formula  space group  case  method  remark  result
tungsten(VI) oxide  P21/c  point defect P_W  r²SCAN with HSE06 band edges  a further charge may be stable; this method missed its lab check  highest stable charge 3 e; lowest stable charge -1 e
amorphous 3:2:1 indium-gallium-zinc oxide  -  O atom (bonded to 1 In, 1 Ga and 1 Zn at 1.80 to 2.11 Å) (the lower in coupling of 2 such), no defects, quench #2  HSE06 on r²SCAN geometries  such values missed their lab check; a learned potential made the glass  quadrupole coupling C_Q of ¹⁷O -3.82 MHz
IGZO  P2/m  point defect Co_Ga, cation-ordered supercell, global-minimum configuration found per charge state  DD-r²SCAN  the spin is unsure; the supercell may bias an open shell's anisotropy; not checked against measurements  slope of the formation energy with tensile biaxial strain in the (001) plane (charge +1, Fermi level at the valence band top) -2 meV/%; slope of the formation energy with tensile strain under uniaxial stress along [100] (charge +1, Fermi level at the valence band top) -13 meV/%
α-cristobalite SiO2(101) with 4.9 single silanols per nm²  -  reaction O-Zr(C5H5)(NMe2)2* + NH2 → O-Zr(C5H5)(NMe2)(NMeCH2)* + NH3 (hydrogen abstraction by a radical; following O-H* + ZrCp(NMe2)3 → O-Zr(C5H5)(NMe2)2* + HNMe2; the grafted Zr is bonded to one O of the surface), 1.63 nm² cell  rev-vdW-DF2//r²SCAN+rVV10  not checked against measurements; no other adsorption site was searched  adsorption energy before reaction (negative if bound) -0.27 eV
thermal ALD of Mo on Mo(110) from MoHCp(CO)3, then H2O  -  doses: 10 Pa for 2 s then 100 Pa for 10 s, with 5 s purges  a mean-field microkinetic model on r²SCAN+rVV10//rev-vdW-DF2 (worse than guessing on published processes)  this model missed its lab check; the model has no sink for the precursor's carbon, so any that stays limits growth; saturation is unsure, as dense layers rebuild the surface; no growth of Mo, with solid C favoured; that may be false, as this functional puts deposition too far uphill; not yet steady  net Mo growth per cycle (200 °C) 0.013 atoms/nm²
TiN(111), with a full layer of O in the places of the next N, and H on one O in three, carrying the product of Mo(CO)6 → Mo(CO)5* + CO  -  H2 adsorbed, A = 0.93 nm², P = 10 Pa  transition-state theory on r²SCAN+rVV10  not checked against measurements; the precursor's own reaction is doubtful  log10 of the equilibrium fractional coverage by the intact molecule, ignoring reactions (250 °C) -7.8
homogeneous gas-phase ligand metathesis IrF6 + SiH3N(CH3)2 → Ir(N(CH3)2)F5 + SiH3F  -  -  transition-state theory with Eckart tunneling on ωB97M-V//ωB97X-D3(BJ)  not checked against measurements; in ωB97M-V at 300 °C it's limited by collisions, so only an upper bound; needs a change of spin, so may be far slower; overstated, as the saddle lies below the reactants; strong spin-orbit coupling is left out  log10 of the rate constant in cm³ molecule⁻¹ s⁻¹ (100 °C, quartet path, high-pressure limit) -9.5; log10 of the rate constant in cm³ molecule⁻¹ s⁻¹ (200 °C, quartet path, high-pressure limit) -9.5; log10 of the rate constant in cm³ molecule⁻¹ s⁻¹ (300 °C, quartet path, high-pressure limit) -9.5; log10 of the rate constant in cm³ molecule⁻¹ s⁻¹ (400 °C, quartet path, high-pressure limit) -9.4
Cu2O(100) with bridging OH at an areal density of 5.6/nm², standing in for copper's native oxide  -  reaction CoCp2 → Co(C5H5)* + C5H5* (CoCp2 = bis(cyclopentadienyl)cobalt), A = 1.43 nm², P = 10 Pa  transition-state theory on HSE06-D3(BJ)//r²SCAN+rVV10  r2SCAN+rVV10 missed its lab check on sticking probabilities; a higher saddle may lie on the way; a lower path may exist; a spin crossing wasn't calculated; its electronic state is in doubt; the product can fall back, so it assumes a further step that takes 1 s; with estimated vibrations  log10 of the net rate per site in s⁻¹, ignoring competing reactions (150 °C) -16.6; log10 of the net rate per site in s⁻¹, ignoring competing reactions (250 °C) -16.1; log10 of the net rate per site in s⁻¹, ignoring competing reactions (350 °C) -15.8; log10 of the net rate per site in s⁻¹, ignoring competing reactions (450 °C) -15.5
excess chlorine atom in a-Ta4N5  -  ensemble average over cells, no zero-point contribution  r²SCAN  not checked against measurements; an unconverged hop may be higher; leaves out a cell with no converged saddle; for H in metallic glasses such barriers are mostly above the measured ones; a learned potential made the glass  activation energy of permeation (per atom, from Cl2 gas) 2.94 eV
gas-phase dissociation TaF5(PMe3)⁺ (in loosely held pieces) → TaF5 + PMe3⁺  -  -  ωB97M-V//ωB97X-D3(BJ)  not checked against measurements  dissociation energy at 0 K 0.30 eV
monoclinic hafnia  P21/c  point defect P_O, O site with 3 Hf ligands, mean bond length 2.08 Å, net spin moment 0 μB when the charge is +1 and 1 μB when it is 0  HSE  it has rearranged away from the named sites; a lower electronic state was found; one charge is never the lowest (negative U); the carrier changes its orbital on the way; from an extrapolated curve; such barriers missed their lab check, and real ones can be far lower  classical capture barrier from the configuration-coordinate curves (electron capture at charge +1) 0.00 eV
SiCl4 adsorbed on hydroxylated monoclinic ZrO2(001), with 7.5 bridging OH per nm²  -  coverage 0.93 per nm², intact  ωB97M-V//r²SCAN+rVV10  not checked against measurements  adsorption energy (negative if bound) -1.79 eV
N2* on Al/Sc-terminated Al3Sc(111)  -  -  r²SCAN+rVV10//rev-vdW-DF2  the same calculation in rev-vdW-DF2 missed its lab check  adsorption energy (negative if bound) -0.94 eV; formation energy (against NH3(g) and H2(g)) 1.05 eV
the gas-phase reaction Ga(iPr-amd) → Ga + iPr-amd  -  iPr-amd: N,N'-diisopropylacetamidinato  r²SCAN-D4//PBE0-D3(BJ)  not checked against measurements  bond dissociation enthalpy at 298 K 345.1 kJ/mol
amorphous 1:3:2 indium-gallium-zinc oxide  -  O atom (bonded to 2 Ga and 1 Zn; 2.84 Å from the defect) at an O vacancy holding two H (charge 0; as two H on metals; the missing O was bonded to 2 Ga and 1 Zn; nearest metals Ga at 1.9 Å, Ga at 2.0 Å, Zn at 2.2 Å, Ga at 3.1 Å and Ga at 3.2 Å)  r²SCAN  such values missed their lab check; a learned potential made the glass  quadrupole coupling C_Q of ¹⁷O 4.46 MHz; field-gradient asymmetry η 0.54
anatase titania  I41/amd  point defect Br_O  HSE  the host's gap is unsure; this method missed its lab check  transition level above valence band (+5/+3) 1.39 eV; transition level below conduction band (+5/+3) 2.30 eV; transition level above valence band (+3/+1) 1.65 eV; transition level below conduction band (+3/+1) 2.03 eV
Sr-site-substituted SrZrO3 in the perovskite structure (6 Ba per 8 f.u.)  -  single SQS realization, relaxed to zero stress then held at constant strain, P21/m symmetry, a ≤ b ≤ c in the pseudocubic frame, monodomain state at 0 K  DFT-LDA  not checked against measurements  permittivity between fields of ±1 MV/cm (along b) 47.6; polarization induced by 1 MV/cm (along b) 4.13 μC/cm²; energy density stored at 1 MV/cm (along b) 2.09 J/cm³
amorphous Si3N4  -  one Ar atom, at one cell's bottleneck, in a ring of 6 Si and 6 N atoms, centred 1.3 Å from the nearest atom of the undisturbed glass, closest contact Ar to Si 2.24 Å, at the transition state  r²SCAN+rVV10  a learned potential made the glass; bonds of the glass change; a lower path may be missing  Bader charge of Ar -0.14 e; largest displacement of an atom of the glass 1.24 Å; strain energy of the glass 3.53 eV; strain energy that stays once the gas is removed 1.10 eV
gaseous Ru(O)H2  -  name: dihydridooxoruthenium  B2GP-PLYP-D3(BJ)//ωB97X-D3(BJ)  not checked against measurements  vertical ionization energy 8.96 eV; adiabatic ionization energy (the cation is rearranged) 8.29 eV; vertical electron affinity 1.17 eV; adiabatic electron affinity 1.58 eV; anion vertical detachment energy 1.99 eV
isolated neutral N–Y atom pair  -  pair energy minus the sum of the isolated-atom energies, lowest state found  scalar-relativistic CCSD(T)  not checked against measurements  interaction energy (1 Å apart) 38.41 eV; interaction energy (1.1 Å apart) 20.85 eV; interaction energy (1.2 Å apart) 10.46 eV; interaction energy (1.3 Å apart) 4.222 eV; interaction energy (1.4 Å apart) 0.444 eV; interaction energy (1.5 Å apart) -1.802 eV
cubic indium(III) oxide  -  point defect C_O  DD-RSH-CAM  a further charge may be stable  highest stable charge 4 e; lowest stable charge -1 e
gaseous ZnEt(tBu)  -  name: (tert-butyl)(ethyl)zinc  ωB97X-D3(BJ)  -  zero-point energy 5.054 eV
hcp Ru(11-20) with one surface Ru vacancy per cell  -  80 Å² surface cell  PBEsol + Boltzmann transport  the same calculation in r2SCAN missed its lab check  diffuseness 1 - p of electron scattering (share of drift momentum lost, 0 if specular) 0.811; added resistivity times thickness per surface of a thick film (averaged over current directions) 6.27 μΩ cm nm; added resistivity times thickness per surface of a thick film (current along [0001]) 3.63 μΩ cm nm; added resistivity times thickness per surface of a thick film (current along [1-100]) 8.90 μΩ cm nm; diffuse-scattering cross-section per defect 15.4 Å²; rise in resistivity times thickness over the clean surface's, scaled to one defect per nm² 1.19 μΩ cm nm
C2H5(a) → CH3(a) + CH2(a), CoAl(110), Al/Co termination  -  -  rev-vdW-DF2  not checked against measurements  reaction energy (each species adsorbed separately) 0.01 eV